DFT results

Formula	Symmetry	Theory	Result
tetragonal strontium bismuth nitride Sr5Bi3N	I4/mcm, #140	DFT-HSE06	calculated minimum direct energy gap 1.08 eV
monoclinic mercury indium telluride HgIn4Te3	C2/m, #12	DFT-r2SCAN	mass density 6.05 g/cc; ΔE vs. competing phases 90 meV atom⁻¹; cohesive energy (E_coh) 2.38 eV per atom